Calculated properties

According to rev-vdW-DF2, the band of the rock of CH3 bonded to Si (the highest in wavenumber of 3 such; 3 modes per cell) at the reacting site before the step O-SiMe3* + InMe3 → O-InMe2* + SiMe4 (earlier: SiMe3(NMe2) binds at O-H and loses NMe2 as HNMe2) on α-cristobalite SiO<sub>2</sub>(101) with a single-silanol density of 4.9 nm⁻² (1.6 nm² surface cell) (remark: not checked against measurements) has an infrared intensity per cell for polarization perpendicular to the surface of 37 km/mol.